Calculated properties

Task: estimate the GGA-PBEsol result for GaAlO3 [Cm] (+1.5% biaxial strain in the (001) plane) (remark: doubtful).
Answer: hole conductivity effective mass (directional harmonic mean) 4.870 m_e

Task: estimate the r2SCAN meta-GGA result for rhombohedral Fe₃V₂CrO₈ [R-3m].
Answer: net magnetic moment μ 1.35 Bohr magnetons per atom

Q: What does SevenNet-l3i5 (machine-learned potential) give for LuAu2In [Fm-3m] (-1.5% biaxial strain in the (001) plane)?
A: The strain energy is 2.004 meV per atom and the mean in-plane normal stress in the tension-positive convention is -0.999 GPa.

Q: What does GGA-PBEsol give for cubic MnPtP [F-43m]?
A: The atomic volume is 16.1 Å^3/atom.